When the point defect Cu_i in rhombohedral aluminum trifluoride is calculated with DD-RSH-CAM, the nearest-neighbor Cu-F distance (charge state +3) is 1.86 Å, the nearest-neighbor Cu-F distance (charge state +2) is 1.95 Å, the nearest-neighbor Cu-F distance (charge state +1) is 2.16 Å, the nearest-neighbor Cu-F distance (charge state 0) is 2.35 Å and the nearest-neighbor Cu-F distance (charge state -1) is 2.36 Å.